[ωB97M-V//ωB97X-D3(BJ)] dissociative ionization of gaseous GeCl(OH) by electron impact to give GeCl + OH⁺ + 2 e⁻ (remark: not checked against measurements): thermochemical threshold at 0 K = 17.41 eV
[ωB97M-V//ωB97X-D3(BJ)] gas-phase dissociative electron attachment e⁻ + ScCl3(SMe2) → ScCl3⁻ + Me2S (remark: not checked against measurements): thermochemical threshold at 0 K = -0.60 eV
[r2SCAN-D4//ωB97X-D3(BJ)] the gas-phase dissociative electron attachment e⁻ + OEt → C2H5 + O⁻, parent molecule: ethoxyl radical (remark: not checked against measurements; a structure keeps a stray imaginary mode): thermochemical threshold at 0 K = 2.49 eV
[ωB97M-V//ωB97X-D3(BJ)] gas-phase dissociative ionization e⁻ + AgCl(CNMe) → Ag(CNMe)⁺ + Cl + 2 e⁻, CNMe: methyl isocyanide (remark: not checked against measurements): thermochemical threshold at 0 K = 9.86 eV
[B2GP-PLYP-D3(BJ)//ωB97X-D3(BJ)] the gas-phase dissociative ionization e⁻ + V(SH)2 → V(SH)⁺ + SH + 2 e⁻ (remark: not checked against measurements): thermochemical threshold at 0 K = 10.42 eV
[B2GP-PLYP-D3(BJ)//ωB97X-D3(BJ)] electron-attachment-induced fragmentation of vapor-phase AlCl2(AsH3) into AlCl(AsH3)⁻ and neutral Cl (remark: not checked against measurements): thermochemical threshold at 0 K = 3.14 eV
[CCSD(T)//ωB97X-D3(BJ)] the gas-phase dissociative ionization e⁻ + WSF4 → WF4 + S⁺ + 2 e⁻ (remark: not checked against measurements): thermochemical threshold at 0 K = 15.10 eV
[CCSD(T)//ωB97X-D3(BJ)] reaction Bi(SiH3)(g) + e⁻ → Bi⁺(g) + SiH3⁻(g) + e⁻ (remark: not checked against measurements; an atom's spin-orbit lowering may be too small): thermochemical threshold at 0 K = 7.77 eV
[ωB97M-V//ωB97X-D3(BJ)] electron-attachment-induced fragmentation of vapor-phase Ge(O)H into GeO⁻ and neutral H (remark: not checked against measurements): thermochemical threshold at 0 K = 0.40 eV
[r2SCAN-D4//ωB97X-D3(BJ)] the gas-phase dissociative ionization e⁻ + InHFCl → InHCl + F⁺ + 2 e⁻ (remark: not checked against measurements): thermochemical threshold at 0 K = 22.25 eV
[r2SCAN-D4//ωB97X-D3(BJ)] dissociative ionization of gaseous Co(CO)(NO) by electron impact to give Co(NO) + CO⁺ + 2 e⁻ (remark: not checked against measurements; a ground state's spin is unsure; lacks the spin-orbit correction): thermochemical threshold at 0 K = 16.24 eV
[B2GP-PLYP-D3(BJ)//ωB97X-D3(BJ)] electron-impact fragmentation of TaF(OH) gas into the positive ion TaF⁺ and the negative ion OH⁻ (remark: not checked against measurements; a ground state's spin is unsure): thermochemical threshold at 0 K = 11.40 eV
[PBE0-D3(BJ)//ωB97X-D3(BJ)] the gas-phase dissociative ionization e⁻ + V(O)Me → VMe + O⁺ + 2 e⁻ (remark: not checked against measurements): thermochemical threshold at 0 K = 19.97 eV
[CCSD(T)//ωB97X-D3(BJ)] gas-phase dissociative ionization e⁻ + InMe(NHMe) → InMe⁺ + NHMe + 2 e⁻ (remark: not checked against measurements): thermochemical threshold at 0 K = 8.73 eV
[B2GP-PLYP-D3(BJ)//ωB97X-D3(BJ)] gas-phase dissociative ionization e⁻ + SiF4(py) → SiF3(py) + F⁺ + 2 e⁻, py: pyridine (remark: not checked against measurements): thermochemical threshold at 0 K = 23.14 eV
[B2GP-PLYP-D3(BJ)//ωB97X-D3(BJ)] gas-phase dissociative electron attachment e⁻ + BH2(NEt2) → BH(NEt2)⁻ + H (remark: not checked against measurements): thermochemical threshold at 0 K = 4.64 eV
[r2SCAN-D4//ωB97X-D3(BJ)] gas-phase ion-pair dissociation e⁻ + TeCl(NCO) → Te(NCO)⁺ + Cl⁻ + e⁻ (remark: not checked against measurements): thermochemical threshold at 0 K = 7.62 eV
[r2SCAN-D4//ωB97X-D3(BJ)] dissociative ionization of gaseous CCl2BrI into CClBrI + Cl⁺ + 2 e⁻ by electron impact: thermochemical threshold at 0 K = 15.71 eV
[ωB97M-V//ωB97X-D3(BJ)] gas-phase dissociative ionization e⁻ + RhCp(C2H4) → Rh(C2H4) + Cp⁺ + 2 e⁻ (remark: not checked against measurements): thermochemical threshold at 0 K = 11.44 eV
[B2GP-PLYP-D3(BJ)//ωB97X-D3(BJ)] gas-phase dissociative ionization e⁻ + SiMe3(OtBu) → SiMe2(OtBu) + CH3⁺ + 2 e⁻ (remark: not checked against measurements): thermochemical threshold at 0 K = 13.63 eV
[r2SCAN-D4//ωB97X-D3(BJ)] gas-phase ion-pair formation e⁻ + InMe2(NHMe) → InMe(NHMe)⁺ + CH3⁻ + e⁻ (remark: not checked against measurements): thermochemical threshold at 0 K = 8.79 eV
[r2SCAN-D4//ωB97X-D3(BJ)] dissociative ionization of gaseous (CF3)2CHOH into CF3CH(O)CF3 + H⁺ + 2 e⁻ by electron impact, parent molecule: hexafluoroisopropanol: thermochemical threshold at 0 K = 18.03 eV
[B2GP-PLYP-D3(BJ)//ωB97X-D3(BJ)] the gas-phase ion-pair formation e⁻ + GeH3 → GeH2⁺ (as loosely held pieces) + H⁻ + e⁻ (remark: not checked against measurements): thermochemical threshold at 0 K = 10.64 eV
[CCSD(T)//ωB97X-D3(BJ)] electron-attachment-induced fragmentation of vapor-phase InI3 into InI2⁻ and neutral I (remark: not checked against measurements): thermochemical threshold at 0 K = -0.79 eV
[PBE0-D3(BJ)//ωB97X-D3(BJ)] dissociative ionization of gaseous B(SiH3)3 by electron impact to give B(SiH3)2 + SiH3⁺ + 2 e⁻ (remark: not checked against measurements): thermochemical threshold at 0 K = 11.63 eV
[CCSD(T)//ωB97X-D3(BJ)] electron-impact fragmentation of Ca(O2CH)2 gas into the positive ion Ca(O2CH)⁺ and the negative ion O2CH⁻ (remark: not checked against measurements): thermochemical threshold at 0 K = 7.87 eV
[B2GP-PLYP-D3(BJ)//ωB97X-D3(BJ)] gas-phase dissociative electron attachment e⁻ + TMDSO → (CH3)2SiHOSiH(CH2)CH3⁻ + H, parent molecule: 1,1,3,3-tetramethyldisiloxane (remark: not checked against measurements): thermochemical threshold at 0 K = 2.97 eV
[PBE0-D3(BJ)//ωB97X-D3(BJ)] Cl⁻ formation from gas-phase SnCl by electron attachment with loss of atomic Sn (remark: not checked against measurements; an atom's spin-orbit lowering may be too small): thermochemical threshold at 0 K = 0.37 eV
[ωB97M-V//ωB97X-D3(BJ)] gas-phase dissociative ionization e⁻ + SnMe3(OPh) → SnMe2(OPh) + CH3⁺ + 2 e⁻ (remark: not checked against measurements): thermochemical threshold at 0 K = 12.69 eV
[r2SCAN-D4//ωB97X-D3(BJ)] gas-phase ion-pair formation e⁻ + TiCl(OMe)3 → TiCl(OMe)2⁺ + OCH3⁻ + e⁻ (remark: not checked against measurements): thermochemical threshold at 0 K = 9.80 eV
[r2SCAN-D4//ωB97X-D3(BJ)] gas-phase ion-pair formation e⁻ + AlMe2(NEt2) → AlMe(NEt2)⁺ + CH3⁻ + e⁻ (remark: not checked against measurements): thermochemical threshold at 0 K = 9.22 eV
[r2SCAN-D4//ωB97X-D3(BJ)] gas-phase dissociative electron attachment e⁻ + Te(iPr)2 → Te(iPr)⁻ + iPr (remark: not checked against measurements): thermochemical threshold at 0 K = 0.10 eV